Simulation summary

With r²SCAN+U+rVV10, we obtain for monoclinic Cu₂TiSi₄O₁₂ in C2/m, No. 12 an E_f of -2.59 eV/atom.